Computed values

Randomly placed Zn atoms on Ru sites in RuAl (space group Pm-3m) (2.8 per 100 lattice sites, or 6% of the Ru sites) was studied in DFT (PBEsol), where its density equals 7.89 g/cm³ and its volume change from the perfect crystal with as many sites (uncertain by 0.5 points or more) equals 0.5 %.

Within rev-vdW-DF2, solid C6H18AsCl2NSi2 (SMILES C[Si](C)(C)N([As](Cl)Cl)[Si](C)(C)C) (2 formula units per primitive cell of the P-1 molecular crystal) is found to have a density of 1.487 g/cm³ and a lowest optical phonon wavenumber at Γ of 29 cm-1.